Calculated properties

Task: estimate the revTPSS result for CaMgLaPt2 (F222).
Answer: density of states within about 0.4 eV of the Fermi level 0.544 states/eV per atom

Task: estimate the HISS result for Ag6AuPd (P-6m2).
Answer: density of states within about 0.4 eV of the Fermi level 0.205 states/eV per atom

Q: What does HSEsol give for Y8PSe4S3 (R-3m)?
A: The density of states within about 0.4 eV of the Fermi level is 0.324 states/eV per atom.

Task: estimate the HSE result for InB4Sb5 (Cm).
Answer: density of states within about 0.4 eV of the Fermi level 0.103 states/eV per atom

Q: What does r2SCAN+D3(BJ) give for PtVS2Se2 (C2/m)?
A: The density of states within about 0.4 eV of the Fermi level is 0.345 states/eV per atom, the spin polarisation near the Fermi level is 58.06 % and the largest spin moment on one atom is 1.267 μB.

Q: What does mTASK give for a platinum substitutional on silver (site 6 of 6) in CuAg2 (P3m1) (1 out of 24)?
A: The density of states within about 0.4 eV of the Fermi level is 0.244 states/eV per atom.

Q: What does r2SCAN+rVV10 give for AlCu3Nb2 (P63/mmc)?
A: The density of states within about 0.4 eV of the Fermi level is 0.775 states/eV per atom, the spin polarisation near the Fermi level is -41.76 % and the largest spin moment on one atom is 0.628 μB.

Task: estimate the r2SCAN+rVV10 result for Mg substituting for Ti in Ti2MoCu (P4/mmm) (1 in 16).
Answer: density of states within about 0.4 eV of the Fermi level 0.903 states/eV per atom

Task: estimate the LDA result for A15 SnTa3.
Answer: density of states within about 0.4 eV of the Fermi level 1.015 states/eV per atom

Task: estimate the r²SCAN result for a neutral vacancy on the titanium sublattice (site 2 of 2) in VTi2ScO6 (R3) (40-atom host supercell).
Answer: density of states within about 0.4 eV of the Fermi level 0.284 states/eV per atom, spin polarisation near the Fermi level 51.21 %, net spin moment of the cell 12 μB and largest spin moment on one atom 1.966 μB

Task: estimate the r2SCAN+rVV10 result for neutral iron on the gallium site in GaFe3 (Pm-3n) (32-atom host supercell).
Answer: density of states within about 0.4 eV of the Fermi level 0.590 states/eV per atom, spin polarisation near the Fermi level -37.40 %, net spin moment of the cell 63.31 μB and largest spin moment on one atom 2.780 μB

Q: What does r2SCAN+SOC give for neutral rhodium on the tungsten site (site 2 of 2) in RhIr2W (Amm2) (32-atom host supercell)?
A: The density of states within about 0.4 eV of the Fermi level is 0.732 states/eV per atom.

Task: estimate the TASK result for a neutral vacancy on the oxygen sublattice (next to 1 Fe, 4 Mg and 1 V) in FeVMg6O8 (P4/mmm) (32-atom host supercell).
Answer: density of states within about 0.4 eV of the Fermi level 0.209 states/eV per atom, spin polarisation near the Fermi level -22.01 %, net spin moment of the cell 13.57 μB and largest spin moment on one atom 3.708 μB

Q: What does WC give for Hf4AlC2Sb (P-6m2)?
A: The density of states within about 0.4 eV of the Fermi level is 0.377 states/eV per atom.

Task: estimate the LDA result for Ge7Si2C3 (Cm).
Answer: density of states within about 0.4 eV of the Fermi level 0.056 states/eV per atom

Q: What does HSE give for a neutral magnesium self-interstitial in Ga3Ag3Mg (R-3) (28-atom host supercell)?
A: The density of states within about 0.4 eV of the Fermi level is 0.208 states/eV per atom.